[r²SCAN+SOC] Ag2 Au4 La1 (I4/mmm), lead incorporated on the silver sublattice (PbAg), dopant: Pb, 25%: DOS within ~0.4 eV of EF = 0.396 states/eV per atom